First-principles data

r²SCAN run on CoNiSc2 (P4/mmm) finished: resistivity times mean free path along worst axis = 13.8 ×10⁻¹⁶ Ω m², spin polarisation of current = 47 %
r²SCAN run on Mg2InAl (I4/mmm) finished: resistivity times mean free path along worst axis = 9.52 ×10⁻¹⁶ Ω m²
r²SCAN run on Ag3GaSr2 (Pmm2) finished: resistivity times mean free path along worst axis = 18.1 ×10⁻¹⁶ Ω m²
r²SCAN run on SrLa8Co4 (I4/m) finished: resistivity times mean free path along worst axis = 38.5 ×10⁻¹⁶ Ω m²